Simulation summary

interstitial H atom in the vicinity of the a-HfO2/a-InGa3Zn2O8 interface, host a-InGa3Zn2O8, depth from interface 1: 0.9 Å, bonded neighbors: 1 O at q = +1, 1 O at q = -1 by HSE06 hybrid DFT (remark: one site in one model; a metastable level; the glass itself may hold the carrier; includes a wider rearrangement of the stack; the H stays a proton, with its electrons on the stack's own atoms; this method missed its lab check; includes rebonding) => vertical defect level above the valence band edge of amorphous InGa3Zn2O8, charge state -1 to 0 1.49 eV, energy gained by relaxing the defect in charge state 0 from the geometry of charge state -1 1.31 eV, configuration coordinate displacement ΔQ for the 0/-1 transition 7.0 amu^½ Å
missing O atom near the interface of amorphous Al2O3 with amorphous InGa3Zn2O8, z = 4.0 Å into a-InGa3Zn2O8 (z = 0 at interface 1), bonding neighbors: 2 Ga, 1 In by HSE06 hybrid DFT (remark: one site in one model; a metastable level; the glass itself may hold the carrier; this method missed its lab check; includes rebonding) => vertical defect level above the valence band edge of amorphous InGa3Zn2O8, charge state +1 to 0 3.35 eV, energy gained by relaxing the defect in charge state 0 from the geometry of charge state +1 1.20 eV, vertical defect level above the valence band edge of amorphous InGa3Zn2O8, charge state 0 to +1 0.62 eV, energy gained by relaxing the defect in charge state +1 from the geometry of charge state 0 1.52 eV, configuration coordinate displacement ΔQ for the +1/0 transition 8.4 amu^½ Å